Computed values

Task: estimate the HSE result for TmMoO4Br (space group P-1) (remark: 4f levels left out).
Answer: calculated minimum direct band gap 3.25 eV

Task: estimate the HSE result for triclinic C13H12FNO4 (space group P-1).
Answer: calculated minimum direct band gap 3.61 eV and calculated SOC-corrected band gap 3.59 eV

Q: What does r2SCAN+U give for monoclinic K3Sr2PuO6 (potassium strontium plutonium oxide) (space group C2/m)?
A: The calculated minimum direct band gap is 1.94 eV and the calculated SOC-corrected band gap is 1.94 eV.

Q: What does HSE give for monoclinic Rb2CeSb2O6 (space group C2/m)?
A: The calculated minimum direct band gap is 3.29 eV, the calculated SOC-corrected band gap is 3.16 eV and the calculated SOC-corrected minimum direct gap is 3.16 eV.

Q: What does HSE give for K2IrAgH6 (space group P-3m1)?
A: The calculated minimum direct band gap is 3.82 eV, the calculated SOC-corrected band gap is 3.81 eV and the calculated SOC-corrected minimum direct gap is 3.81 eV.

Task: estimate the HSE result for tetragonal Fe2AlO4 (iron aluminum oxide) (space group P4_122).
Answer: calculated minimum direct band gap 2.80 eV

Task: estimate the r²SCAN result for monoclinic AcMo2O7F (space group P2/c).
Answer: calculated minimum direct band gap 3.51 eV and calculated SOC-corrected band gap 3.45 eV

Task: estimate the HSE result for orthorhombic CsFeBr4 (cesium iron bromide) (space group Pnma).
Answer: calculated minimum direct band gap 3.08 eV